Relaxed structures from a DFT study of the reaction Si-CH3 + CH3OH → Si-OCH3 + CH4 of one molecule with one Si-CH3 bond in organosilicate glass (SiCOH) with one methyl group to each Si (modelled as Si22C22O33H66)

They can include metastable forms, forms that only their symmetry keeps from distorting, and reference structures, such as a clean host or a free molecule. Many lattices were held, and may come from another functional. Learned potentials proposed many of the starting structures, and made any amorphous part.

A cell of the film with the gas or its products, at a minimum along the reaction's path (23 C, 70 H, 34 O and 22 Si atoms), relaxed in r2SCAN+rVV10:
149
Lattice="11.9226 0.101 -0.072 0.0994 11.7058 -0.0318 -0.0716 -0.0326 11.9666" pbc="T T T"
O 2.324 3.725 -0.025
O 4.74 4.758 0.019
O 6.135 0.136 0.1
Si 4.572 0.574 0.248
O 0.883 1.519 0.231
O 4.474 2.184 0.279
Si 10.113 10.578 0.573
Si 3.794 3.613 0.671
O 8.493 10.627 0.788
O 10.622 0.345 0.885
H 3.018 8.669 0.914
O 7.227 4.649 0.952
H 4.595 7.865 1.012
H 8.343 2.062 1.104
H 3.117 6.928 1.233
Si 7.308 11.605 1.3
Si 11.869 1.227 1.429
C 3.587 7.895 1.442
H 11.968 9.245 1.435
H 8.327 7.405 1.528
H 10.465 8.322 1.532
O 4.125 11.683 1.622
C 10.898 9.317 1.661
C 7.842 1.519 1.911
O 11.248 2.599 2.028
H 0.565 5.249 2.142
H 1.618 11.116 2.228
H 7.026 2.152 2.276
O 9.451 4.489 2.34
Si 7.949 5.111 2.324
C 3.693 3.82 2.495
C 7.959 6.949 2.45
O 6.461 10.849 2.489
H 6.938 7.309 2.614
C 0.956 0.217 2.739
H 8.57 1.385 2.718
H 10.792 9.605 2.713
H 3.275 4.797 2.76
H 4.697 3.769 2.93
H 3.071 3.045 2.955
Si 10.79 3.824 2.964
Si 4.915 11.144 2.956
C 0.177 5.011 3.14
H 1.691 0.883 3.203
Si 3.662 8.274 3.247
H 8.574 7.309 3.282
H 11.692 6.032 3.499
O 4.192 9.807 3.472
H 0.42 11.505 3.491
O 7.117 4.441 3.567
H 1.265 8.713 3.673
H 1.014 4.686 3.765
O 4.772 7.29 3.946
H 5.283 1.617 4.026
C 2.054 8.119 4.146
O 10.041 0.219 4.231
H 1.728 7.074 4.175
C 4.787 0.692 4.334
H 10.143 1.157 4.471
O 10.49 3.181 4.456
H 8.892 10.35 4.52
H 3.762 0.942 4.629
H 8.06 0.215 4.932
H 11.496 7.73 5.05
C 9.088 11.333 4.956
H 5.302 0.311 5.222
Si 7.151 4.749 5.17
H 9.761 7.341 5.201
H 2.156 8.463 5.183
O 6.717 6.29 5.414
H 6.39 9.395 5.435
Si 5.364 7.181 5.459
H 5.049 3.59 5.743
O 8.686 4.655 5.68
C 10.666 7.621 5.752
H 0.14 11.499 5.835
Si 10.043 3.805 5.906
H 6.452 2.536 5.997
H 9.371 11.201 6.011
H 1.895 11.377 6.015
C 6.087 3.564 6.089
H 10.493 8.596 6.219
C 5.778 8.839 6.156
O 4.251 6.371 6.333
O 11.169 4.863 6.424
H 4.878 9.429 6.359
C 0.972 11.677 6.526
H 0.928 1.05 6.747
H 8.957 1.786 6.796
C 9.761 2.455 7.121
Si 10.999 6.364 7.055
H 6.357 8.735 7.079
H 6.097 3.831 7.151
H 10.646 1.844 7.321
H 3.668 1.264 7.42
H 2.173 4.443 7.666
O 0.961 9.132 7.767
Si 3.877 6.201 7.906
H 3.767 3.744 8.011
O 0.439 6.568 7.963
H 4.708 11.594 7.99
H 9.443 2.907 8.067
O 9.751 6.308 8.108
Si 0.773 10.714 8.081
H 8.109 11.295 8.113
C 3.095 4.575 8.24
C 4.126 0.828 8.313
O 2.899 7.433 8.309
Si 1.338 7.775 8.585
O 11.214 11.062 8.644
H 4.912 1.511 8.656
O 5.245 6.347 8.773
O 9.842 8.822 8.82
O 7.57 7.52 9.011
Si 9.176 7.376 9.19
O 1.902 11.117 9.182
C 8.428 11.308 9.161
H 2.844 4.505 9.304
H 5.221 9.483 9.276
Si 9.973 10.337 9.408
H 8.47 0.648 9.489
H 6.058 3.714 9.453
Si 2.883 0.538 9.645
H 0.12 4.349 9.772
Si 6.15 7.266 9.762
H 7.612 10.9 9.768
H 11.069 2.981 9.893
H 7.755 3.877 9.933
O 2.101 1.926 9.971
C 5.34 8.861 10.169
C 6.745 3.664 10.303
C 11.741 3.673 10.411
C 1.124 7.98 10.402
H 4.343 8.701 10.591
H 6.732 2.643 10.7
H 0.129 8.328 10.688
H 1.844 8.729 10.75
C 9.6 6.834 10.899
H 1.335 7.041 10.929
H 5.926 9.431 10.898
H 10.681 6.771 11.046
O 10.321 10.176 10.986
O 3.729 11.682 10.953
H 9.171 5.85 11.116
O 6.447 6.412 11.119
Si 1.258 2.655 11.16
H 11.175 4.148 11.22
Si 6.245 4.872 11.604
H 9.193 7.54 11.628

A cell of the film with the gas or its products, at a minimum along the reaction's path (23 C, 70 H, 34 O and 22 Si atoms), relaxed in r2SCAN+rVV10:
149
Lattice="11.9226 0.101 -0.072 0.0994 11.7058 -0.0318 -0.0716 -0.0326 11.9666" pbc="T T T"
H 9.271 2.699 0.043
H 9.347 7.215 -0.013
O 0.694 1.319 0.213
O 4.517 4.725 0.276
O 2.183 3.504 0.387
O 6.194 0.169 0.511
Si 4.605 0.547 0.574
O 4.44 2.144 0.676
Si 10.07 10.504 0.893
Si 3.68 3.546 1.022
O 7.028 4.467 1.079
H 2.949 8.685 1.196
O 8.47 10.524 1.227
H 4.553 7.935 1.252
O 10.607 0.215 1.378
H 3.111 6.934 1.424
Si 11.836 1.255 1.563
H 0.092 5.549 1.618
H 8.093 7.299 1.574
H 10.46 8.161 1.616
H 11.957 9.097 1.563
C 3.545 7.905 1.683
Si 7.255 11.453 1.729
C 10.893 9.143 1.822
O 11.23 2.708 1.931
O 4.087 11.561 1.875
O 7.666 1.131 2.438
O 9.3 4.4 2.369
Si 7.792 4.991 2.406
C 7.785 6.832 2.512
C 11.941 5.376 2.604
H 6.775 7.188 2.741
C 3.645 3.86 2.834
Si 10.784 3.966 2.839
O 6.346 10.625 2.808
H 1.472 11.241 2.766
H 10.815 9.319 2.902
C 1.013 0.553 2.983
H 3.313 4.882 3.047
H 1.023 5.018 3.024
H 1.894 1.192 3.092
H 4.661 3.766 3.233
H 11.603 6.257 3.16
Si 4.813 11.037 3.249
H 8.446 7.19 3.309
H 2.99 3.17 3.375
Si 3.604 8.197 3.504
H 9.403 0.87 3.555
C 8.355 1.162 3.684
O 7.032 4.354 3.712
O 4.005 9.763 3.802
H 0.469 0.562 3.933
H 1.176 8.376 3.882
H 8.317 2.189 4.05
O 4.793 7.27 4.147
H 5.3 1.526 4.194
H 7.877 0.498 4.418
O 10.784 3.464 4.395
C 2.014 7.894 4.398
H 1.796 6.824 4.478
C 4.753 0.651 4.561
H 3.743 0.973 4.838
Si 7.205 4.681 5.302
H 11.429 7.617 5.256
H 2.062 8.3 5.416
H 5.251 0.297 5.47
H 9.689 7.338 5.525
O 6.745 6.212 5.578
Si 5.404 7.12 5.649
O 8.784 4.626 5.662
H 6.435 9.336 5.657
Si 10.179 3.817 5.862
H 5.193 3.46 6.006
C 10.642 7.572 6.014
H 6.643 2.466 6.227
H 0.19 11.418 6.182
H 9.301 1.552 6.333
C 6.244 3.482 6.312
H 1.945 11.258 6.322
C 5.836 8.761 6.373
O 4.272 6.326 6.514
H 10.559 8.562 6.474
O 11.201 4.823 6.631
H 4.935 9.341 6.604
C 1.042 11.586 6.849
C 9.898 2.3 6.867
H 1.028 0.958 7.057
H 10.831 1.823 7.177
Si 10.997 6.297 7.296
H 6.427 8.638 7.286
H 6.286 3.774 7.367
H 3.692 1.115 7.63
H 9.351 2.575 7.776
H 2.221 4.393 7.886
H 3.828 3.654 8.019
Si 3.935 6.121 8.091
O 1.053 9.052 8.07
H 8.2 10.656 8.065
O 0.438 6.501 8.204
H 4.742 11.449 8.188
O 9.745 6.201 8.343
C 3.195 4.467 8.384
Si 0.848 10.625 8.411
C 4.187 0.695 8.511
O 2.923 7.295 8.567
H 4.995 1.376 8.798
O 5.324 6.323 8.914
Si 1.371 7.662 8.853
O 11.284 10.929 8.969
H 8.429 0.39 9.08
C 8.441 11.007 9.075
O 10 8.631 9.252
O 7.636 7.463 9.363
H 3.034 4.305 9.455
Si 9.233 7.212 9.509
H 5.27 9.441 9.452
O 1.975 11.05 9.506
H 11.41 3.105 9.617
H 5.456 3.653 9.705
Si 9.996 10.212 9.659
H 7.6 10.751 9.729
H 7.203 3.916 9.804
Si 2.997 0.462 9.9
H 0.482 4.431 9.998
Si 6.155 7.215 9.989
O 2.263 1.876 10.226
H 8.948 2.572 10.243
C 6.315 3.634 10.38
C 5.35 8.824 10.352
C 0.004 3.567 10.472
H 6.451 2.614 10.748
C 1.151 7.829 10.675
H 4.339 8.68 10.744
H 10.064 1.441 11.04
H 0.135 8.12 10.956
H 1.833 8.605 11.041
H 11.172 4.033 11.103
H 5.921 9.392 11.096
C 9.132 1.995 11.15
C 9.631 6.516 11.165
H 1.403 6.894 11.19
O 3.885 11.656 11.201
H 8.305 1.301 11.312
Si 1.253 2.53 11.327
H 9.15 5.542 11.313
H 10.71 6.383 11.287
O 10.177 10.276 11.268
O 6.297 6.338 11.356
Si 6.009 4.791 11.781

A cell of the film after the reaction, with the volatile product taken out (22 C, 66 H, 34 O and 22 Si atoms), relaxed in r2SCAN+rVV10:
144
Lattice="11.9226 0.101 -0.072 0.0994 11.7058 -0.0318 -0.0716 -0.0326 11.9666" pbc="T T T"
H 9.652 7.396 -0.077
O 4.515 4.696 0.048
O 2.117 3.624 0.072
O 0.838 1.306 0.279
O 6.123 0.287 0.485
Si 4.516 0.576 0.546
O 4.265 2.16 0.607
Si 3.569 3.617 0.812
Si 10.043 10.602 0.873
O 8.426 10.649 1.103
O 10.534 0.377 1.195
O 6.88 4.429 1.193
H 3.121 8.689 1.176
H 4.752 8.011 1.301
H 3.352 6.945 1.394
Si 11.842 1.277 1.544
H 11.659 5.798 1.508
H 8.281 7.12 1.583
C 3.728 7.931 1.684
H 11.87 9.219 1.738
Si 7.213 11.547 1.667
O 11.345 2.769 1.921
H 10.324 8.38 1.902
O 4.037 11.58 1.859
C 10.812 9.354 1.99
O 7.632 1.198 2.423
O 9.191 4.168 2.408
Si 7.742 4.896 2.476
C 7.916 6.73 2.537
C 3.433 4.008 2.604
C 11.699 5.498 2.561
H 6.947 7.198 2.742
O 6.333 10.68 2.74
H 1.353 11.143 2.728
Si 10.737 3.954 2.836
H 3.07 5.027 2.767
H 0.826 5.251 2.899
C 0.864 0.429 3.008
H 10.748 9.664 3.039
H 2.753 3.321 3.12
H 4.422 3.936 3.071
H 11.309 6.325 3.165
Si 4.806 11.079 3.22
H 1.722 1.055 3.27
H 8.606 7.041 3.33
H 9.384 0.949 3.519
Si 3.705 8.213 3.509
C 8.322 1.18 3.667
O 6.955 4.344 3.802
H 1.262 8.357 3.837
O 4.043 9.794 3.814
H 0.229 0.344 3.896
H 5.279 1.596 4.117
H 8.237 2.177 4.104
O 4.894 7.318 4.194
C 2.095 7.859 4.347
H 7.884 0.446 4.358
O 10.835 3.465 4.394
H 1.883 6.786 4.378
C 4.754 0.717 4.509
H 3.744 1.025 4.798
H 11.583 7.563 5.271
H 5.273 0.387 5.416
Si 7.217 4.684 5.376
H 9.83 7.287 5.441
H 2.119 8.22 5.382
O 8.814 4.602 5.641
O 6.799 6.226 5.66
Si 5.464 7.146 5.709
H 6.494 9.362 5.741
Si 10.201 3.786 5.859
C 10.754 7.527 5.981
H 0.142 11.322 6.148
H 9.362 1.491 6.247
H 5.234 3.48 6.173
H 1.899 11.148 6.246
H 6.688 2.482 6.34
C 6.296 3.5 6.437
H 10.642 8.521 6.425
C 5.883 8.785 6.445
O 4.315 6.347 6.548
O 11.201 4.776 6.676
H 4.976 9.364 6.654
C 9.909 2.244 6.823
C 1.012 11.494 6.791
H 1.011 0.868 6.977
H 10.842 1.791 7.167
Si 11.014 6.27 7.301
H 6.455 8.669 7.371
H 6.386 3.8 7.486
H 3.764 1.072 7.597
H 9.313 2.484 7.712
H 2.273 4.335 7.819
H 3.877 3.638 8.114
Si 3.94 6.108 8.113
O 0.982 8.979 8.058
H 8.332 11.262 8.227
H 4.845 11.455 8.217
O 9.713 6.256 8.291
O 0.421 6.435 8.277
C 3.201 4.451 8.388
Si 0.849 10.563 8.373
C 4.234 0.683 8.505
O 2.909 7.276 8.569
H 4.998 1.403 8.821
Si 1.357 7.622 8.877
O 5.31 6.288 8.973
O 11.33 10.951 9.005
O 9.924 8.723 9.152
C 8.517 11.23 9.306
O 7.618 7.479 9.355
O 2.043 10.946 9.408
H 2.96 4.332 9.45
Si 9.223 7.278 9.456
H 5.248 9.398 9.549
H 5.905 3.547 9.634
H 8.513 0.556 9.695
H 11.113 2.592 9.749
H 0.033 4.048 9.724
Si 10.029 10.257 9.696
Si 2.992 0.411 9.839
H 7.637 10.792 9.79
Si 6.168 7.18 10.026
O 2.169 1.789 10.1
H 7.599 3.75 10.116
C 11.658 3.343 10.332
C 5.343 8.767 10.438
C 6.591 3.524 10.485
C 1.165 7.835 10.697
H 4.336 8.604 10.832
H 6.602 2.511 10.903
H 0.162 8.155 10.99
H 1.869 8.604 11.035
H 10.972 3.755 11.079
H 10.784 6.338 11.09
C 9.726 6.617 11.103
Si 1.19 2.468 11.213
H 1.403 6.905 11.227
H 5.912 9.329 11.187
O 3.831 11.633 11.177
O 10.259 10.161 11.302
H 9.144 5.729 11.367
O 6.406 6.27 11.357
Si 6.057 4.733 11.77

A cell of the film after the reaction, with the volatile product taken out (22 C, 66 H, 34 O and 22 Si atoms), relaxed in r2SCAN+rVV10:
144
Lattice="11.9226 0.101 -0.072 0.0994 11.7058 -0.0318 -0.0716 -0.0326 11.9666" pbc="T T T"
O 4.561 4.702 0.031
O 2.174 3.606 0.121
O 0.814 1.329 0.237
O 6.161 0.226 0.427
Si 4.564 0.564 0.492
O 4.359 2.156 0.553
Si 3.651 3.601 0.808
Si 10.077 10.58 0.843
O 6.954 4.491 1.137
O 8.462 10.602 1.094
O 10.554 0.353 1.195
H 3.048 8.683 1.163
H 4.653 7.94 1.251
H 3.211 6.936 1.405
Si 11.841 1.291 1.517
H 11.879 5.75 1.504
H 8.225 7.24 1.551
Si 7.244 11.512 1.625
C 3.638 7.909 1.666
H 11.936 9.217 1.668
H 10.414 8.332 1.808
O 4.07 11.584 1.807
O 11.306 2.77 1.89
C 10.875 9.317 1.922
O 7.654 1.182 2.352
O 9.262 4.323 2.366
Si 7.784 4.988 2.429
C 7.88 6.827 2.502
C 3.575 3.96 2.611
C 11.851 5.464 2.561
H 6.893 7.251 2.712
O 6.354 10.669 2.709
H 1.384 11.188 2.711
Si 10.779 3.989 2.81
H 3.226 4.978 2.807
C 0.902 0.481 2.974
H 4.581 3.876 3.039
H 0.954 5.155 2.951
H 10.802 9.598 2.979
H 2.912 3.266 3.139
H 11.484 6.322 3.135
H 1.766 1.114 3.196
Si 4.826 11.079 3.174
H 8.558 7.165 3.294
H 9.395 0.942 3.467
Si 3.676 8.222 3.486
C 8.338 1.202 3.599
O 7.011 4.39 3.742
O 4.046 9.8 3.758
H 0.291 0.421 3.881
H 1.248 8.412 3.88
H 8.272 2.217 3.992
H 5.295 1.593 4.078
O 4.872 7.32 4.151
H 7.88 0.507 4.316
O 10.824 3.487 4.366
H 1.858 6.838 4.427
C 2.085 7.907 4.374
C 4.771 0.712 4.466
H 3.76 1.019 4.755
H 11.549 7.572 5.222
Si 7.226 4.708 5.327
H 5.289 0.381 5.373
H 9.798 7.321 5.443
H 2.142 8.283 5.403
O 8.814 4.625 5.641
O 6.793 6.244 5.617
Si 5.455 7.159 5.663
H 6.492 9.367 5.665
Si 10.204 3.808 5.836
C 10.74 7.549 5.955
H 5.218 3.5 6.057
H 0.157 11.348 6.101
H 9.372 1.512 6.217
H 6.662 2.489 6.231
H 1.913 11.178 6.206
C 6.275 3.507 6.343
H 10.656 8.545 6.4
C 5.884 8.803 6.383
O 4.308 6.363 6.508
O 11.212 4.798 6.643
H 4.984 9.391 6.595
C 1.024 11.523 6.747
C 9.917 2.263 6.797
H 1.02 0.898 6.93
H 10.849 1.809 7.141
Si 11.024 6.291 7.27
H 6.465 8.693 7.303
H 6.343 3.781 7.401
H 3.751 1.117 7.558
H 9.318 2.499 7.685
H 2.274 4.361 7.826
O 0.998 9.013 8.019
H 3.887 3.667 8.084
Si 3.948 6.135 8.078
O 0.443 6.465 8.226
H 8.324 11.257 8.191
H 4.835 11.492 8.159
O 9.739 6.267 8.279
Si 0.857 10.597 8.331
C 3.215 4.48 8.374
C 4.23 0.721 8.459
O 2.925 7.309 8.537
H 5 1.436 8.771
Si 1.37 7.654 8.835
O 5.326 6.322 8.921
O 11.332 10.977 8.953
O 9.944 8.741 9.114
O 7.633 7.508 9.302
C 8.519 11.239 9.269
H 2.999 4.362 9.441
Si 9.236 7.302 9.426
O 2.042 10.99 9.373
H 5.263 9.439 9.495
H 8.515 0.569 9.645
H 5.945 3.593 9.586
H 11.163 2.748 9.728
Si 10.041 10.277 9.654
Si 3.002 0.444 9.804
H 0.143 4.17 9.761
H 7.646 10.802 9.766
Si 6.182 7.217 9.973
O 2.195 1.826 10.095
H 7.64 3.789 10.07
C 11.732 3.456 10.34
C 6.631 3.567 10.438
C 5.362 8.807 10.384
C 1.172 7.864 10.654
H 4.358 8.65 10.787
H 6.635 2.553 10.854
H 0.17 8.189 10.945
H 1.88 8.628 10.996
H 11.053 3.871 11.093
H 10.775 6.438 11.127
C 9.705 6.663 11.09
H 5.94 9.368 11.127
O 3.856 11.644 11.127
Si 1.223 2.504 11.215
H 1.405 6.931 11.182
H 9.157 5.747 11.334
O 6.41 6.315 11.309
O 10.28 10.184 11.259
Si 6.097 4.772 11.727
H 9.485 7.402 11.865

A cell of the film after the gas was taken out (22 C, 66 H, 33 O and 22 Si atoms), relaxed in r2SCAN+rVV10:
143
Lattice="11.9226 0.101 -0.072 0.0994 11.7058 -0.0318 -0.0716 -0.0326 11.9666" pbc="T T T"
O 2.222 3.632 0.007
O 0.781 1.409 0.132
O 6.163 0.205 0.276
Si 4.58 0.583 0.35
O 4.426 2.186 0.382
Si 3.716 3.626 0.658
Si 10.079 10.582 0.714
O 7.027 4.581 0.952
H 2.965 8.74 1.024
O 8.466 10.618 0.972
O 10.569 0.347 1.086
H 4.526 7.904 1.075
H 3.029 6.991 1.291
Si 11.789 1.367 1.399
H 8.074 7.459 1.387
H 8.413 2.027 1.454
H 0.26 5.561 1.487
C 3.524 7.94 1.522
H 11.949 9.231 1.525
Si 7.288 11.602 1.495
H 10.442 8.313 1.626
O 11.147 2.824 1.704
O 4.076 11.66 1.688
C 10.883 9.304 1.77
C 7.851 1.469 2.208
O 9.332 4.64 2.193
Si 7.8 5.168 2.248
C 7.739 7.006 2.323
C 3.685 3.983 2.462
C 0.102 5.319 2.544
H 6.715 7.342 2.51
H 7.038 2.115 2.555
O 6.385 10.831 2.631
Si 10.776 4.081 2.657
H 3.322 4.995 2.669
H 1.387 11.377 2.677
H 10.791 9.558 2.832
C 0.859 0.661 2.898
H 4.705 3.924 2.861
H 3.057 3.275 3.011
H 1.065 5.02 2.967
H 11.695 6.331 2.983
H 1.692 1.34 3.109
H 8.524 1.289 3.054
H 8.363 7.394 3.137
Si 4.829 11.148 3.054
Si 3.624 8.275 3.336
O 7.062 4.497 3.545
O 4.083 9.829 3.585
H 0.236 0.609 3.797
H 1.212 8.576 3.785
O 4.786 7.322 3.99
H 5.108 1.673 4.055
O 10.723 3.531 4.194
H 1.772 6.977 4.313
C 2.04 8.037 4.26
C 4.663 0.733 4.396
H 3.628 0.938 4.691
H 11.491 7.579 5.047
Si 7.202 4.776 5.144
H 5.207 0.407 5.288
H 9.744 7.335 5.304
H 2.132 8.405 5.289
O 6.749 6.305 5.441
O 8.768 4.692 5.538
Si 5.387 7.184 5.498
H 6.379 9.415 5.506
Si 10.143 3.842 5.682
H 5.156 3.58 5.811
C 10.697 7.559 5.797
H 9.25 1.575 6.008
H 6.583 2.537 5.96
H 0.159 11.373 5.958
C 6.211 3.557 6.1
H 1.916 11.228 6.079
H 10.626 8.556 6.242
C 5.785 8.834 6.221
O 4.268 6.357 6.35
H 4.876 9.404 6.445
O 11.179 4.808 6.489
C 9.842 2.278 6.604
C 1.017 11.56 6.612
H 0.998 0.936 6.799
H 10.767 1.775 6.894
Si 11.005 6.306 7.112
H 6.375 8.726 7.137
H 6.277 3.798 7.166
H 3.759 1.182 7.456
H 9.282 2.495 7.521
H 2.264 4.371 7.728
Si 3.931 6.157 7.928
O 0.989 9.046 7.873
H 3.885 3.691 7.962
O 0.442 6.489 8.035
H 4.837 11.549 8.046
H 8.31 11.283 8.064
O 9.743 6.294 8.15
Si 0.849 10.629 8.193
C 3.213 4.501 8.258
C 4.228 0.772 8.356
O 2.913 7.336 8.382
H 4.993 1.482 8.688
O 5.321 6.363 8.748
Si 1.355 7.675 8.67
O 11.326 11.012 8.816
O 9.945 8.775 8.972
O 7.622 7.565 9.114
C 8.512 11.267 9.141
O 2.036 11.019 9.233
H 3.019 4.392 9.33
Si 9.221 7.342 9.276
H 5.215 9.483 9.309
H 6.03 3.686 9.394
H 8.505 0.598 9.515
Si 10.037 10.309 9.519
H 11.169 2.881 9.627
H 7.644 10.829 9.645
Si 2.986 0.474 9.685
H 0.207 4.267 9.655
Si 6.171 7.276 9.789
H 7.713 3.857 9.923
O 2.172 1.85 9.981
C 11.769 3.566 10.237
C 5.336 8.857 10.198
C 6.693 3.642 10.263
C 1.147 7.859 10.491
H 4.338 8.684 10.612
H 6.673 2.622 10.663
H 0.149 8.192 10.784
H 1.863 8.608 10.847
H 5.912 9.429 10.934
H 11.112 4.006 10.994
H 10.722 6.532 11.041
C 9.646 6.71 10.954
H 1.368 6.916 11.005
O 3.827 11.663 11.01
Si 1.232 2.561 11.104
O 6.409 6.387 11.133
O 10.281 10.213 11.123
H 9.131 5.768 11.166
Si 6.139 4.839 11.551
H 9.355 7.428 11.725
O 4.538 4.698 11.835

A cell of the film with the gas or its products, at a minimum along the reaction's path (23 C, 70 H, 34 O and 22 Si atoms), relaxed in r2SCAN+rVV10:
149
Lattice="11.7805 -0.0868 0.4694 -0.0951 12.0112 -0.5051 0.4679 -0.5009 11.1745" pbc="T T T"
O 0.887 10.725 0.238
C 10.494 0.152 0.483
H 10.968 1.137 0.512
Si 2.56 5.686 0.621
H 5.524 9.15 0.71
Si 2.462 10.794 0.651
H 10.325 3.203 0.761
H 7.931 8.903 0.762
H 9.604 4.813 0.856
O 2.935 7.235 0.895
C 8.886 8.455 1.046
H 2.929 1.222 1.072
O 7.278 2.8 1.192
H 5.779 7.498 1.289
H 7.458 11.273 1.251
C 9.87 3.927 1.445
H 10.117 -0.068 1.488
H 8.671 7.514 1.563
C 5.366 8.478 1.559
C 3.142 0.41 1.771
H 9.374 9.131 1.751
O 2.734 9.688 1.811
H 4.231 0.35 1.87
H 4.47 2.904 2.032
Si 3.57 8.293 1.973
C 6.889 11.783 2.035
H 6.353 0.531 2.077
H 0.897 1.572 2.107
H 2.003 3.788 2.083
H 10.641 4.244 2.153
C 2.08 4.871 2.192
Si 8.36 3.29 2.317
H 5.947 8.86 2.404
H 1.093 5.251 2.48
H 6.245 11.048 2.526
H 2.743 0.67 2.753
C 0.152 1.959 2.802
H 0.226 3.047 2.831
H 7.247 5.453 2.771
H 10.941 1.625 2.894
H 2.763 5.083 3.015
C 4.61 3.177 3.078
H 4.913 4.235 3.114
H 11.25 9.008 3.112
O 8.709 1.983 3.24
C 7.733 4.682 3.382
O 9.295 11.55 3.449
O 5.614 2.326 3.607
H 3.66 3.052 3.614
Si 8.123 0.555 3.75
C 3.347 7.738 3.725
H 8.588 5.154 3.883
H 9.759 8.454 3.903
H 3.942 6.848 3.953
H 2.298 7.523 3.952
C 10.662 9.057 4.035
H 7.032 4.363 4.156
H 3.409 11.094 4.246
H 3.679 8.534 4.404
H 4.68 0.391 4.539
Si 0.302 1.296 4.497
H 5.755 2.545 4.543
Si 10.306 10.808 4.487
O 11.722 11.609 4.51
H 0.334 5.002 4.678
H 11.252 8.598 4.835
H 7.488 8.954 4.842
O 1.778 1.568 5.117
O 7.403 0.769 5.207
H 4.171 4.898 5.203
C 4.068 -0.136 5.277
H 1.404 9.925 5.294
H 6.627 10.406 5.371
H 1.612 5.882 5.525
H 4.634 11.392 5.499
H 1.544 4.109 5.611
C 0.939 5.021 5.591
C 7.148 9.511 5.724
O 10.944 1.928 5.868
O 9.624 10.917 5.973
Si 2.902 0.992 6.143
H 7.783 6.454 6.198
C 4.452 5.011 6.253
H 5.337 5.654 6.305
H 1.823 8.565 6.346
H 6.426 8.879 6.252
C 1.317 9.533 6.313
O 6.181 2.796 6.376
H 0.252 9.364 6.514
Si 7.237 1.571 6.591
O 3.62 2.315 6.756
H 3.628 5.518 6.766
Si 8.591 9.962 6.79
Si 4.794 3.386 7.04
O 8.631 2.161 7.101
H 8.26 5.099 7.228
C 8.013 6.164 7.229
O 9.424 8.647 7.214
Si 10.236 2.333 7.265
O 2.172 0.21 7.368
O 10.451 3.928 7.478
Si 11.604 5.063 7.512
O 10.862 6.514 7.483
Si 2.024 10.733 7.525
O 6.604 0.601 7.726
H 7.115 6.307 7.836
H 5.205 7.901 7.826
Si 9.42 7.167 7.874
O 3.547 10.301 7.931
O 8.131 10.749 8.143
H 1.44 7.948 8.356
O 0.626 4.987 8.45
H 10.708 0.306 8.551
O 4.963 3.59 8.636
H 2.904 6.969 8.565
C 10.877 1.378 8.689
H 11.954 1.53 8.817
C 5.411 8.29 8.827
H 7.611 3.77 8.899
H 6.497 8.372 8.948
O 1.124 10.863 8.865
Si 7.097 -0.177 9.072
C 2.015 7.358 9.073
Si 4.595 9.926 9.116
O 5.722 11.1 9.204
H 2.204 2.673 9.307
O 9.339 7.345 9.488
H 5.054 7.549 9.55
H 10.374 1.682 9.611
H 3.059 1.166 9.662
Si 0.976 5.979 9.697
C 7.952 3.735 9.935
H 9.046 3.751 9.928
H 2.345 8.015 9.88
C 2.883 2.186 10.015
O 7.746 0.854 10.134
Si 4.458 3.135 10.122
O 11.259 8.994 10.343
H 7.609 4.655 10.426
O 3.821 9.884 10.53
Si 10.365 7.688 10.711
Si 12.068 10.367 10.663
O 5.646 2.251 10.789
Si 7.278 2.269 10.824
O 1.755 5.088 10.796
O 11.388 6.429 10.866
H 10.111 -0.304 10.971
H 2.361 2.137 10.976
O 4.289 4.473 11.043
